At the DFT (r2SCAN) level, a (100) slab of RhBi8Ag7Cs16Cl48 (Fm-3m) shows an E_surf of 0.22 J m⁻².
At the r2SCAN+rVV10 level, a (131) slab of PtK2Te3 (C2/m) shows an E_surf of 0.32 J m⁻².
At the DFT (r2SCAN) level, a (213) slab of RuV2 (I4/mmm) shows an E_surf of 3.23 J m⁻².
According to r2SCAN+rVV10, a (121) slab of TcCsO4 (Pbcn) (remark: perhaps lowered by a distortion) has an E_surf of 0.19 J m⁻².
According to DFT (r2SCAN), a (110) slab of ordered AgGaSe0.5S1.5 (C2) has an E_surf of 0.43 J m⁻².
At the DFT (r2SCAN) level, a (21-31) slab of Ru3Ni2La (P6/mmm) shows an E_surf of 2.00 J m⁻².
At the DFT (r2SCAN) level, a (001) slab of Ga38Co39Zr3 (P4/m) shows an E_surf of 1.79 J m⁻².
According to DFT (r2SCAN), a (100) slab of CoPaSi (Pnma) (spin polarization neglected) has an E_surf of 2.01 J m⁻².
According to DFT (r2SCAN), a (001) slab of SnGaScBa2O3 (P4/nmm) has an E_surf of 0.62 J m⁻².
According to r2SCAN+U, a (10-17) slab of MoAlO3 (R-3) has an E_surf of 2.04 J m⁻².
According to DFT (r2SCAN), a (01-12) slab of kagome Sn2Fe3 (remark: perhaps lowered by a distortion) has an E_surf of 1.12 J m⁻².
At the DFT (PBEsol) level, the (010) surface of ZrGeSi (Cmcm) shows an E_surf of 1.40 J m⁻².
According to DFT (r2SCAN), a (001) slab of Ta4TiAlLa4KO20 (P-1) has an E_surf of 0.14 J m⁻².
At the DFT (r2SCAN) level, a (001) slab of CaSr2Li2Na2Si2N6 (P1) (remark: may be polar) shows an E_surf of 0.89 J m⁻².
According to DFT (r2SCAN), a (11-20) slab of Al3O3N (R-3m) has an E_surf of 2.48 J m⁻².
According to DFT (r2SCAN), the (001) surface of Ba2Ru2Cu4As3P2 (I4/mmm) has an E_surf of 0.71 J m⁻².